DFT results

crystal  symmetry  method  remark  result
Al3PAs2  P-3m1  r²SCAN+D3(BJ)  doubtful  density of states within about 0.2 eV of the Fermi level 0.319 states/eV per atom
Sc4Ni  I4/m  WC  -  density of states within about 0.2 eV of the Fermi level 1.314 states/eV per atom
ordered Hf0.25Ti1.75BN  Cm  PET-OMat-S (machine-learned potential)  -  energy of formation -1.34 eV/atom
YIr2In  P63/mmc  DFT (PBEsol)  doubtful: the average over energy may be far from the value at the Fermi level itself, and can even change the other way  density of states within about 0.2 eV of the Fermi level 1.107 states/eV per atom
FeCu7  Fm-3m  HSE06 hybrid DFT  not the ground state  volume 12.2 Å³/atom
Fe2CoPd  I4/mmm  EAM (force field)  -  bulk modulus 158 GPa
IrPt4Ag3  P3m1  DFT (PBEsol)  -  energy of formation 0.10 eV/atom
BSiSbN4  R3  TM  -  hole mass (harmonic mean over directions) 1.536 m_e